(11$\bar{2}$0)-oriented CsLuS$_2$ surface (R$\bar{3}$m), 5.9 Å thick film by HSE06@PBE → calculated E$_{gap}$ 2.83 eV
γ-Si3N4 (Fd-3m) by LDA → calculated E$_{gap}$ 3.23 eV [expt.: band gap = 4.8 eV (c (cubic))]
(100)-oriented Ni$_4$TiW surface (C2/m), 11.7 Å thick film by GGA-PBE → calculated E$_{gap}$ 0.00 eV
(110)-oriented chalcopyrite-type zinc germanium phosphide surface, 5.8 Å thick film by LDA → calculated E$_{gap}$ 0.15 eV [expt.: bulk ZnGeP2 (chalcopyrite, I-42d): band gap = 2.2 eV (0 K, direct)]
ordered SiAs$_{0.5}$P$_{0.5}$ (Cm) by PBE+D3(BJ) → calculated E$_{gap}$ 0.68 eV
(001)-oriented monoclinic hafnium oxide surface (P2$_1$/c), 10.5 Å thick film by HSE06@PBE → calculated E$_{gap}$ 6.10 eV [expt.: bulk HfO2 (monoclinic, P21/c): band gap = 5.8 eV]
(110)-oriented AlNiRuTa surface (P4mm), 6.4 Å thick film by GGA-PBEsol → calculated E$_{gap}$ 0.00 eV
ordered Mg$_{0.2}$Cd$_{0.2}$Zn$_{0.6}$O (Cm) by mBJ → calculated E$_{gap}$ 2.40 eV
sinoite (disilicon dinitride oxide), (110) surface plane, 14.1 Å thick film by PBE0@PBE → calculated E$_{gap}$ 6.03 eV
ordered PtS$_{0.25}$Se$_{1.75}$ (Pm), two-dimensional structure, 1L by PBE+D3(BJ) → calculated E$_{gap}$ 1.41 eV
GeSb2Te4 (R3m), sheet, 2 layers by HSE06 (remark: doubtful: the gap is so narrow that the bands may be crossed or inverted) → calculated E$_{gap}$ 0.07 eV
Ge$_4$HfNb (F222) by LDA → calculated E$_{gap}$ 0.00 eV